{"formula": "In3Ni4Ti", "sg": "No. 139", "xc": "DFT (r2SCAN)", "theoretical density [g/cc]": 8.906, "⟨dNN⟩ [Å]": 2.635, "lattice parameter along the a axis [Å]": 4.355, "lattice parameter c [Å]": 12.33, "mean distance d_avg of the 12 nearest atoms from the Ni site [Å]": 2.790}